Computed values

KAg2AsCl6 (R3) by r²SCAN+rVV10 shifted to the HSE06 gap -> refractive index at 589 nm (across c) 2.07, refractive index at 589 nm (along c) 2.03